Simulation summary

Q: What does r2SCAN give for Ruddlesden-Popper Sr2CoO4 (remark: the magnetic order is undecided)?
A: The maximum atomic magnetic moment μ_max is 1.69 μB, the magnetization is 0.26 T, the spin polarization ratio at the Fermi energy (absolute value) is 66 % and the energy by which FM order is favored over the best competing order is 0.0 meV per magnetic atom.

Task: estimate the r2SCAN result for Y3MnCo8 in R3m, No. 160.
Answer: maximum atomic magnetic moment μ_max 3.96 μB, magnetization 0.94 T, spin polarization ratio at the Fermi energy (absolute value) 56 % and energy by which FM order is favored over the best competing order 20 meV per magnetic atom

Q: What does r²SCAN+U give for Ca7Ce8Re8TlH48 in F-43m, No. 216 (remark: the magnetic order is undecided)?
A: The maximum atomic magnetic moment μ_max is 0.97 μB and the magnetization is 0.10 T.

Task: estimate the r2SCAN result for NiGa7Al24N32 in Cm, No. 8 (remark: the magnetic order is undecided).
Answer: maximum atomic magnetic moment μ_max 1.72 μB, magnetization 0.05 T and energy by which FM order is favored over the best competing order 0.0 meV per magnetic atom

Task: estimate the r²SCANh result for CrGe15Te8Se8 in P1, No. 1.
Answer: maximum atomic magnetic moment μ_max 3.61 μB and magnetization 0.06 T

Q: What does r2SCAN give for Sr4Ru2O9 in P321, No. 150?
A: The maximum atomic magnetic moment μ_max is 1.42 μB, the magnetization is 0.00 T and the energy by which FM order is favored over the best competing order is -32 meV per magnetic atom.

Q: What does r²SCAN+rVV10 give for Ti3CBi in Pm-3m (remark: the magnetic order is undecided)?
A: The maximum atomic magnetic moment μ_max is 0.50 μB, the magnetization is 0.36 T, the spin polarization ratio at the Fermi energy (absolute value) is 35 % and the energy by which FM order is favored over the best competing order is 2 meV per magnetic atom.

Q: What does r²SCAN+rVV10 give for CoSb3C8N8H20F24 in P1, No. 1 (remark: the magnetic order is undecided)?
A: The maximum atomic magnetic moment μ_max is 1.40 μB, the magnetization is 0.04 T and the energy by which FM order is favored over the best competing order is 0.0 meV per magnetic atom.

Task: estimate the r2SCAN result for TiTaSb in I4/mmm (remark: the magnetic order is undecided).
Answer: maximum atomic magnetic moment μ_max 0.12 μB, magnetization 0.02 T, spin polarization ratio at the Fermi energy (absolute value) 3 % and energy by which FM order is favored over the best competing order 0.9 meV per magnetic atom

Q: What does r²SCAN+rVV10 give for ScCo2Ga3 in Cmcm, No. 63 (remark: the magnetic order is undecided)?
A: The maximum atomic magnetic moment μ_max is 0.60 μB, the magnetization is 0.00 T, the spin polarization ratio at the Fermi energy (absolute value) is 0.00 % and the energy by which FM order is favored over the best competing order is -3 meV per magnetic atom.

Q: What does r2SCAN give for Ba2Cu4ThO8 in Cmmm, No. 65?
A: The maximum atomic magnetic moment μ_max is 0.40 μB, the magnetization is 0.00 T, the spin polarization ratio at the Fermi energy (absolute value) is 0.00 % and the energy by which FM order is favored over the best competing order is -18 meV per magnetic atom.

Q: What does r²SCAN+rVV10 give for patrónite (VS4)?
A: The maximum atomic magnetic moment μ_max is 0.96 μB, the magnetization is 0.00 T and the energy by which FM order is favored over the best competing order is -117 meV per magnetic atom.